At the DD-r2SCANH level, monoclinic benzene (C$_{6}$H$_{6}$) (pressure: 1 GPa) shows a calculated band gap of 6.75 eV. According to HSE, LiVPtHg (space group No. 216) has a calculated band gap of 0.82 eV. When unstrained SrTiO3 (cubic perovskite, Pm-3m) is measured, the band gap is 3.3 eV (indirect, approximate). At the GW (G0W0 from r2SCAN) level, cubic strontium titanium oxide ((111)-plane biaxial strain: +2.4%) shows a calculated band gap of 3.22 eV. At the HISS level, InGa6N7 (space group R3) shows a calculated band gap of 3.33 eV. According to GW (G0W0 from HSE06), CdZn$_{3}$S$_{3}$Se (space group No. 8) (at the lattice parameters of MgZn$_{3}$S$_{3}$Se) has a calculated band gap of 3.22 eV. At the HISS level, Pd$_{3}$Ga (space group No. 194) shows a calculated band gap of 0.00 eV. At the HSE06+D3(BJ) level, C$_{8}$H$_{6}$Te$_{2}$ (space group No. 14) shows a calculated band gap of 2.59 eV. According to PBEsol+DMFT, Ti$_{3}$Co$_{5}$Al$_{4}$ (space group No. 25) has a calculated band gap of 0.00 eV. According to HSE, Ga$_{2}$S$_{2}$Te (space group No. 109) ((110)-plane biaxial strain: -3%) has a calculated band gap of 2.95 eV. At the GLLB-SC level, a nanosheet of indium monoselenide (InSe) (uniaxially strained by +1.6% along a shortest lattice vector, transverse dimensions unchanged) shows a calculated band gap of 2.44 eV. According to HSE06+D3(BJ), Ti2PtS4Se2 (space group Cm) has a calculated band gap of 0.98 eV. Measurements on Ar (Fm-3m) find a band gap of 14.2 eV (fcc). According to HISS, face-centered cubic argon has a calculated band gap of 11.06 eV.